At the DFT-HSE06 level, Zr4AlAsN2 [P-6m2] (on the lattice of Ti4AlAsN2) shows a calculated band gap of 0.00 eV.

At the DFT-HSE06 level, LaSeS [Cm, no. 8] shows a calculated band gap of 2.30 eV.